adsorbed Pd cluster of size n = 4 on Ru(0001), lowest-energy geometry found, no chemical reaction with the support by GGA-PBEsol (remark: the same calculation in r2SCAN+rVV10 missed its lab check; a larger cell may hold a lower, longer shape) -> binding energy per atom against isolated adatoms (positive if bound) 0.28 eV, energy to detach one atom as an isolated adatom 0.42 eV, energy per atom relative to the bulk metal 0.05 eV, binding energy per atom against free atoms (positive if bound) 4.39 eV, energy to split into adsorbed clusters of 2 and 2 atoms 0.63 eV